| formula | case | method | remark | result |
|---|---|---|---|---|
| amorphous SiO2 with 4.1 OH per nm² | bis(ethylcyclopentadienyl)ruthenium adsorbed on a full inhibitor layer of butanoic acid (bound by nPrCOOH + OH* → C4H7O2* + H2O; 3.4 per nm²), less one molecule per cell,, 1.45 nm² cell, gas at 10 Pa | transition-state theory on rev-vdW-DF2//r2SCAN+rVV10 | not checked against measurements; one patch of a glass that a learned potential made; the slab has a lower form; with estimated vibrations | base-10 logarithm of the equilibrium fractional coverage of the intact adsorbate at 250 °C, without reactions -8.4 |
| NH₂/NH-terminated amorphous Si₃N₄ (4.3 NH₂/nm², 4.3 NH/nm²) | HfCl4 adsorbed on a full inhibitor layer of trichloro(propyl)silane (bound by Si(nPr)Cl3 + H* → SiC3H7Cl2* + HCl; 2.6 per nm²), 1.16 nm² cell, gas at 10 Pa | transition-state theory on ωB97M-V//r2SCAN+rVV10 | not checked against measurements; one patch of a glass that a learned potential made; the slab has a lower form; with estimated vibrations | base-10 logarithm of the equilibrium fractional coverage of the intact adsorbate at 250 °C, without reactions -7.2 |
| bare W(110) | AlCl3 adsorbed on a full inhibitor layer of butanethiol (bound by BuSH → C4H9* + S* + ½ H2; 2.7 per nm²), 1.48 nm² cell, gas at 10 Pa | transition-state theory on optB88-vdW//r2SCAN+rVV10 | not checked against measurements; the inhibitors move aside, over an unknown barrier; with estimated vibrations | base-10 logarithm of the equilibrium fractional coverage of the intact adsorbate at 250 °C, without reactions 0.0 |
| clean Ru(0001) | dicarbonyl(cyclopentadienyl)cobalt adsorbed on a full inhibitor layer of butanethiol (bound by BuSH → C4H9S* + ½ H2; 5.7 per nm²), less one molecule per cell,, 1.57 nm² cell, gas at 10 Pa | transition-state theory on rev-vdW-DF2//r2SCAN+rVV10 | not checked against measurements; it binds more strongly between the inhibitors; rates may be too high at low temperature; with estimated vibrations | base-10 logarithm of the equilibrium fractional coverage of the intact adsorbate at 250 °C, without reactions -10.0 |
| pristine (100) surface of TiN | MoO2Br2 adsorbed on a full inhibitor layer of aniline (bound by aniline → C6H6N* + ½ H2; 4.5 per nm²), less one molecule per cell,, 1.78 nm² cell, gas at 10 Pa | transition-state theory on rev-vdW-DF2//r2SCAN+rVV10 | not checked against measurements; with estimated vibrations | base-10 logarithm of the equilibrium fractional coverage of the intact adsorbate at 400 °C, without reactions 0.0 |